Calculated properties

## a-In–Ga–Zn–O with cation ratio In:Ga:Zn = 10:1:1, O atom (neighbours In at 2.07 Å (which has 5 O), In at 2.07 Å (5 O), In at 2.15 Å (6 O)), defect-free, quenched sample 6, rearranged to a lower-energy structure, broadened by 1 eV, energy axis aligned to the experimental ZnO peak
LAK with a full core hole on r2SCAN geometries results
remark: not checked against measurements; a learned potential made the glass
X-ray absorption cross-section σ at O K-edge peak 1 of 3: 0.95 Mb
σ_peak (O K-edge, 2nd of 3 peaks): 0.59 Mb
O K-edge NEXAFS cross section at the 3rd of 3 maxima: 0.65 Mb

## homogeneous gas reaction W(CH3)6 + OH → W(CH2)(CH3)5 + H2O (abstraction route)
transition-state theory with Eckart tunneling on r2SCAN-D4//ωB97X-D3(BJ) results
remark: not checked against measurements; overstated, as the saddle lies below the reactants
log10 k_HPL at 100 °C (k in cm³/molecule/s): -9.4
log10 k_HPL at 200 °C (k in cm³/molecule/s): -9.7
log10 k_HPL at 300 °C (k in cm³/molecule/s): -10.1
log10 k_HPL at 400 °C (k in cm³/molecule/s): -10.4

## pristine (001) facet of monoclinic-phase HfO2, ordered monolayer of the sulfonic acid C10H5F17O3S (R-SO3H → RSO3* + H*, R = 1H,1H,2H,2H-perfluorodecyl, H* on a surface anion), Γ = 2.53 molecules nm⁻², 2/cell
optB88-vdW on rev-vdW-DF2 geometries results
remark: this kind of calculation missed its lab check; such changes were mostly too negative; the surface may rebuild to a lower form; includes a rearrangement of the surface
vacuum level shift ΔE_vac on coating, excluding band bending: -0.53 eV

## a-InGaZnO4 (cooling rate 270 K/ps), In atom (bonded to 5 O; 2.60 Å from the defect) at interstitial H (charge +1; as a hydroxyl; nearest metals Zn at 2.6 Å, In at 2.6 Å, In at 2.7 Å, Zn at 2.9 Å and Ga at 3.2 Å)
HSE06 on r2SCAN geometries results
remark: such values missed their lab check, which had only other elements; a learned potential made the glass; includes a lasting rearrangement of the glass; the sign means little, as η is near 1
indium-115 quadrupolar coupling C_Q: 116 MHz

## a shorted capacitor of polar (Pca21) Hf0.5Zr0.5O2 (001) between O-ended RuO2(100) electrodes, 8 cation planes thick, ordered alloy, rutile RuO2 strained to fit the film, abrupt single-domain model, polarization counted from cubic fluorite, with 1/2 N added for each outermost cation at its top interface, polarized away from the top interface, at the interface that the polarization points away from
r2SCAN+rVV10 results
remark: not checked against measurements; the film reconstructed here
maximum height of the film's O atoms above its outermost cation plane: 1.43 Å

## the reaction Rh(acac)3* → Rh(acac)2* + acac* on Rh(111) precovered with 0.6 acac per nm², 1.57 nm² cell, acac: acetylacetonate
harmonic transition-state theory on RPBE//rev-vdW-DF2 results
remark: any barrier to entering the layer is left out; an earlier saddle may be higher; may be too fast, as any rise to the separated fragments isn't counted
log₁₀ of the reaction probability per gas-surface collision at 300 °C, without blocking by the layer: -39.1

## Al3Pd2 in P-3m1, freestanding 3.1-nm-thick (0001)-oriented thin film, 30-atomic-layer slab, Al-terminated on both sides, unrelaxed spacing of 1.02 Å to the subsurface Pd layer
RPBE on rescaled r2SCAN geometries results
DOS at EF: 0.269 states/(eV atom)

## a-In–Ga–Zn–O with cation ratio In:Ga:Zn = 2:1:3, O atom (bonded to 3 In and 1 Zn; 3.16 Å from the defect) at interstitial H (charge +1; as a hydroxyl; nearest metals Zn at 2.4 Å, Zn at 2.4 Å, In at 2.5 Å, In at 2.6 Å and In at 2.7 Å)
LAK on r2SCAN geometries results
remark: such values missed their lab check; a learned potential made the glass
electric quadrupole coupling constant C_Q of the O-17 nucleus: 2.38 MHz